DFT results

B3LYP-D4/C-PCM with 12 explicit outer waters run on [Ce(C2H5NO2)2(OH)2(H2O)4]²⁺ dissolved in water, dodecahedral, singlet, ligand bound by 2 carboxyl O, protonated at amine N ×2; ligand, in any protonation state: glycinate finished: average bond distance between Ce and the carboxyl O of the ligand = 2.374 Å, average Ce–O(hydroxide) bond length = 2.157 Å, mean Ce–O(aqua) distance = 2.609 Å, number of solute–H···OH₂ hydrogen bonds to the outer waters = 8, total number of HBs accepted from the outer solvating waters = 5